CoGeOS (space group P4/nmm)
functional: r2SCAN+rVV10
R at 589 nm: 40.66 %
refractive index at a wavelength of 589 nm: 2.408
extinction coefficient k at 589 nm: 2.149
refractive index at a wavelength of 193 nm: 1.858
extinction coefficient k at 193 nm: 0.914

NiCu3 (space group Pmm2, #25), at the lattice parameters of AuCu3
functional: DFT (r2SCAN)
R at 589 nm: 65.33 %
refractive index at a wavelength of 589 nm: 2.089
extinction coefficient k at 589 nm: 3.815
refractive index at a wavelength of 193 nm: 0.883
extinction coefficient k at 193 nm: 1.558

YWAs3 (space group P21/m, #11), biaxially strained by -1.5% in the (001) plane, cell otherwise fixed
functional: DFT-PBEsol
R at 589 nm: 40.93 %
refractive index at a wavelength of 589 nm: 2.652
extinction coefficient k at 589 nm: 2.150
refractive index at a wavelength of 193 nm: 1.625
extinction coefficient k at 193 nm: 1.707

GeP2 (space group Pa-3)
functional: DFT-PBEsol
R at 589 nm: 52.70 %
refractive index at a wavelength of 589 nm: 3.960
extinction coefficient k at 589 nm: 2.981
refractive index at a wavelength of 193 nm: 1.092
extinction coefficient k at 193 nm: 3.007

Cu4FeAl5 (space group P4/mmm)
functional: DFT (r2SCAN)
R at 589 nm: 68.43 %
refractive index at a wavelength of 589 nm: 3.060
extinction coefficient k at 589 nm: 4.721
refractive index at a wavelength of 193 nm: 1.233
extinction coefficient k at 193 nm: 2.237

TlSbF8 (space group Amm2, #38)
functional: G0W0+BSE
R at 589 nm: 6.917 %
refractive index at a wavelength of 589 nm: 1.714

Hf3S2SeTe3 (space group R3, #146)
functional: rev-vdW-DF2
R at 589 nm: 32.09 %
refractive index at a wavelength of 589 nm: 2.185
extinction coefficient k at 589 nm: 1.651
refractive index at a wavelength of 193 nm: 1.807
extinction coefficient k at 193 nm: 1.895

CsCd4Bi3 (space group P4/mmm, #123)
functional: PBEsol+D3(BJ)
remark: doubtful: it relaxed to a cell whose proportions differ from the given one's by over 8%
R at 589 nm: 53.80 %
refractive index at a wavelength of 589 nm: 3.905
extinction coefficient k at 589 nm: 3.123
refractive index at a wavelength of 193 nm: 0.583
extinction coefficient k at 193 nm: 1.756

hexagonal SrNiO3 (space group P63/mmc, #194), at 3 gigapascals
functional: GW (G0W0 from HSE06)
R at 589 nm: 16.69 %
refractive index at a wavelength of 589 nm: 2.381
extinction coefficient k at 589 nm: 0.000
refractive index at a wavelength of 193 nm: 1.236
extinction coefficient k at 193 nm: 1.508

ZrCu2Pb (space group P63/mmc), on the lattice of ZrCu2Sn
functional: DFT (r2SCAN)
R at 589 nm: 53.63 %
refractive index at a wavelength of 589 nm: 4.771
extinction coefficient k at 589 nm: 2.801
refractive index at a wavelength of 193 nm: 1.377
extinction coefficient k at 193 nm: 2.386

Sc4FeIr (space group P4/mmm)
functional: DFT-PBEsol
R at 589 nm: 48.54 %
refractive index at a wavelength of 589 nm: 2.843
extinction coefficient k at 589 nm: 2.707
refractive index at a wavelength of 193 nm: 0.887
extinction coefficient k at 193 nm: 2.180

Hf2Mn2Zn (space group Immm)
functional: DFT-PBEsol
R at 589 nm: 57.32 %
refractive index at a wavelength of 589 nm: 2.815
extinction coefficient k at 589 nm: 3.439
refractive index at a wavelength of 193 nm: 1.232
extinction coefficient k at 193 nm: 2.047